Q: What does r²SCAN+SOC give for Mg2Cu3PtZn6 [Imm2] (remark: doubtful)?
A: The ΔH<sub>mix</sub> relative to MgPt<sub>2</sub>Zn<sub>3</sub> (P6/mmm) and MgCu<sub>2</sub>Zn<sub>3</sub> (P6/mmm) is -9.925 meV per atom.